First-principles data

Compound  Space group  Theory  Result
C₆H₈FeN₈O₂S₂  C2/c, No. 15  r2SCAN+rVV10  3d-projected electron count per Fe site in the occupied bands 6.2; mean energy of the filled iron 3d states measured from the valence band edge -3.16 eV; 2p-projected electron count per C site in the occupied bands 2.0; mean energy of the filled carbon 2p states measured from the valence band edge -6.80 eV; 2p-projected electron count per O site in the occupied bands 5.1; mean energy of the filled oxygen 2p states measured from the valence band edge -6.95 eV
ThPdAl  P-62m  r²SCAN  3p-projected electron count per Al site in the occupied bands 2.2; occupied Al 3p band centre relative to EF -2.53 eV
TiPt3Ga  C2/c  r²SCAN  3d-projected electron count per Ti site in the occupied bands 2.8; occupied Ti 3d band centre relative to EF -2.80 eV; 5d-projected electron count per Pt site in the occupied bands 8.9; occupied Pt 5d band centre relative to EF -3.84 eV; 4s-projected electron count per Ga site in the occupied bands 1.2; occupied Ga 4s band centre relative to EF -7.76 eV
Ca2PdPt2  Immm  r²SCAN  4d-projected electron count per Pd site in the occupied bands 9.5; occupied Pd 4d band centre relative to EF -2.72 eV; 5d-projected electron count per Pt site in the occupied bands 9.3; occupied Pt 5d band centre relative to EF -3.01 eV
Sr₂Au₃Ga₄Si  P4̄m2, No. 115  r²SCAN  3p-projected electron count per Si site in the occupied bands 2.9; occupied Si 3p band centre relative to EF -3.57 eV
Ca₂Bi  I4/mmm, No. 139  r2SCAN+rVV10  6s-projected electron count per Bi site in the occupied bands 1.8; mean energy of the filled bismuth 6s states measured from the valence band edge -10.69 eV; 6p-projected electron count per Bi site in the occupied bands 5.0; mean energy of the filled bismuth 6p states measured from the valence band edge -2.15 eV
C₁₈H₃₈N₄O₇  C2, No. 5  r2SCAN+rVV10  2p-projected electron count per C site in the occupied bands 2.8; mean energy of the filled carbon 2p states measured from the valence band edge -4.50 eV; 1s-projected electron count per H site in the occupied bands 0.7; mean energy of the filled hydrogen 1s states measured from the valence band edge -5.27 eV; 2p-projected electron count per O site in the occupied bands 4.8; mean energy of the filled oxygen 2p states measured from the valence band edge -2.79 eV
Mo₃MnB₄  Pmm2, No. 25  r²SCAN  4d-projected electron count per Mo site in the occupied bands 5.2; occupied Mo 4d band centre relative to EF -3.76 eV; 3d-projected electron count per Mn site in the occupied bands 5.7; occupied Mn 3d band centre relative to EF -2.93 eV; 2p-projected electron count per B site in the occupied bands 2.5; occupied B 2p band centre relative to EF -5.34 eV
Zr₆Rh₅Zn  Immm, No. 71  r²SCAN  4d-projected electron count per Zr site in the occupied bands 3.0; occupied Zr 4d band centre relative to EF -2.64 eV; 4d-projected electron count per Rh site in the occupied bands 8.3; occupied Rh 4d band centre relative to EF -3.12 eV; 3d-projected electron count per Zn site in the occupied bands 9.9; occupied Zn 3d band centre relative to EF -7.46 eV
Sr₂AgIn₃Sn₄  P4̄m2, No. 115  r²SCAN  5s-projected electron count per Sn site in the occupied bands 1.4; occupied Sn 5s band centre relative to EF -7.43 eV; 5p-projected electron count per Sn site in the occupied bands 3.0; occupied Sn 5p band centre relative to EF -2.90 eV
Ba₂Pd₆As₃  P6̄2m, No. 189  r²SCAN  4p-projected electron count per As site in the occupied bands 3.9; occupied As 4p band centre relative to EF -3.46 eV
K2Ca2Ge2O7  P-31m  r²SCAN  3p-projected electron count per K site in the occupied bands 6.0; mean energy of the filled potassium 3p states measured from the valence band edge -12.08 eV; 4s-projected electron count per Ge site in the occupied bands 0.5; mean energy of the filled germanium 4s states measured from the valence band edge -6.21 eV; 4p-projected electron count per Ge site in the occupied bands 1.0; mean energy of the filled germanium 4p states measured from the valence band edge -3.15 eV
InZr₂(PO₄)₃  R3̄c, No. 167  r²SCAN  3p-projected electron count per P site in the occupied bands 1.0; mean energy of the filled phosphorus 3p states measured from the valence band edge -5.76 eV; 2p-projected electron count per O site in the occupied bands 5.0; mean energy of the filled oxygen 2p states measured from the valence band edge -3.40 eV
BaCaYSbO6  F-43m  r²SCAN  5p-projected electron count per Ba site in the occupied bands 5.9; mean energy of the filled barium 5p states measured from the valence band edge -10.52 eV; 4d-projected electron count per Y site in the occupied bands 1.4; mean energy of the filled yttrium 4d states measured from the valence band edge -2.58 eV; 5s-projected electron count per Sb site in the occupied bands 0.6; mean energy of the filled antimony 5s states measured from the valence band edge -7.23 eV
Cs₃Rb₃MnCl₈  R3̄m, No. 166  r2SCAN+U+rVV10  3p-projected electron count per Cl site in the occupied bands 5.8; mean energy of the filled chlorine 3p states measured from the valence band edge -1.48 eV
CsRb₃K₂Bi₂  P3m1, No. 156  r2SCAN+rVV10  6s-projected electron count per Bi site in the occupied bands 1.8; mean energy of the filled bismuth 6s states measured from the valence band edge -8.91 eV; 6p-projected electron count per Bi site in the occupied bands 4.7; mean energy of the filled bismuth 6p states measured from the valence band edge -0.36 eV
Rb₆I₃Br₂Cl  C2/m, No. 12  r2SCAN+rVV10  4p-projected electron count per Rb site in the occupied bands 6.0; mean energy of the filled rubidium 4p states measured from the valence band edge -9.38 eV; 5p-projected electron count per I site in the occupied bands 5.7; mean energy of the filled iodine 5p states measured from the valence band edge -0.43 eV; 4p-projected electron count per Br site in the occupied bands 5.8; mean energy of the filled bromine 4p states measured from the valence band edge -1.09 eV
Ba5PdAu2N  Cmc21  r²SCAN  2p-projected electron count per N site in the occupied bands 4.7; occupied N 2p band centre relative to EF -1.71 eV
Ru2SnGe  P4/mmm  r²SCAN  4s-projected electron count per Ge site in the occupied bands 1.3; occupied Ge 4s band centre relative to EF -9.88 eV; 4p-projected electron count per Ge site in the occupied bands 2.5; occupied Ge 4p band centre relative to EF -4.83 eV
SnSbSe  R-3m  r2SCAN+rVV10  5s-projected electron count per Sn site in the occupied bands 1.7; mean energy of the filled tin 5s states measured from the valence band edge -6.95 eV; 5p-projected electron count per Sn site in the occupied bands 2.0; 5s-projected electron count per Sb site in the occupied bands 1.7; mean energy of the filled antimony 5s states measured from the valence band edge -9.94 eV; 5p-projected electron count per Sb site in the occupied bands 3.2
Ti4InAsN2  P-6m2  r²SCAN  4s-projected electron count per As site in the occupied bands 1.6; occupied As 4s band centre relative to EF -11.83 eV; 4p-projected electron count per As site in the occupied bands 3.7; occupied As 4p band centre relative to EF -3.84 eV; 2p-projected electron count per N site in the occupied bands 4.1; occupied N 2p band centre relative to EF -5.62 eV
AmTiSiO₅  Cc, No. 9  r2SCAN+U  3p-projected electron count per Si site in the occupied bands 0.9; mean energy of the filled silicon 3p states measured from the valence band edge -6.94 eV; 2p-projected electron count per O site in the occupied bands 5.0; mean energy of the filled oxygen 2p states measured from the valence band edge -5.17 eV
CsAuI4O12  P-1  r²SCAN  5p-projected electron count per Cs site in the occupied bands 6.0; mean energy of the filled cesium 5p states measured from the valence band edge -5.42 eV; 5d-projected electron count per Au site in the occupied bands 8.8; mean energy of the filled gold 5d states measured from the valence band edge -3.40 eV; 5p-projected electron count per I site in the occupied bands 2.2; mean energy of the filled iodine 5p states measured from the valence band edge -4.97 eV
Sr₂Ir₃PdSb₄  P4̄m2, No. 115  r²SCAN  5d-projected electron count per Ir site in the occupied bands 8.3; occupied Ir 5d band centre relative to EF -2.73 eV; 4d-projected electron count per Pd site in the occupied bands 9.4; occupied Pd 4d band centre relative to EF -3.37 eV; 5s-projected electron count per Sb site in the occupied bands 1.6; occupied Sb 5s band centre relative to EF -10.21 eV